First-principles data

PBE0@PBE predicts that the (0001) surface of alpha-quartz GeO2 [P3221] (7.6 Å film) has an electron affinity of 4.8 eV.
PBE+D3(BJ) predicts that a 2D form of GeSiP2 [Cm] (layer count 2) has an electron affinity of 4.1 eV.